DFT results

MACE-MPA-0+D3(BJ) (machine-learned potential) gives the (1 1 0) face of β-HgS [F-43m, no. 216] (4.2 Å thick) a surface energy of 0.30 J/m2.

DFT-LDA gives the (100) surface of LiCuBr2 [Pmn21] (6.0 Å film) (remark: doubtful: it includes the strain energy of another functional's geometry) a surface energy of 0.25 J/m2.